Calculated properties

amorphous Sn67Ge18Zn9Al6 oxide by r2SCAN+rVV10 (remark: a learned potential made the glass; this method failed its lab check; its conductivities tend to be low) -> harmonic (Allen-Feldman) thermal conductivity at 600 K 0.909 W/(m K)
melt-quenched amorphous Ge$_8$Sb$_{21}$Se$_{65}$Si$_6$ by a learned potential -> mass per unit volume 4.477 g cm⁻³, number density of atoms 31.945 atoms/nm³